compound & system & method & remark & shortest bond from adsorbate N to surface Ti [Å] & largest change in Si-N bond length on adsorption [Å] & largest change in C-N bond length on adsorption [Å] & largest change in Si-C bond length on adsorption [Å] \\
\hline
SiMe3(NMe2) adsorbed on bare anatase TiO2(001) & adsorbed as the whole molecule, 0.78 per square nanometre & r2SCAN+rVV10 & the clean slab may have lower forms; the real surface's reconstruction is left out & 2.19 & 0.095 & 0.046 & -0.018 \\